DFT results

Task: estimate the r2SCAN+rVV10 result for monoclinic ZrO2 (space group P21/c) with silicon at a cation fraction of 12.5% filling one adjacent cation plane after another, the planes being normal to the polar phase's a axis (unstrained Zr28Si4O64 supercell) (remark: the monoclinic phase is strongly distorted).
Answer: mean BEC of Si 4.12 e, mean BEC of Zr 5.26 e and mean BEC of O -2.56 e

Q: What does r2SCAN+rVV10 give for polar o-phase HfO2 with Si replacing 6.25% of the cations plane by plane, in adjacent cation planes normal to its b axis (unstrained Hf30Si2O64 supercell)?
A: The mean BEC of Si is 4.19 e, the mean BEC of Hf is 5.19 e and the mean BEC of O is -2.56 e.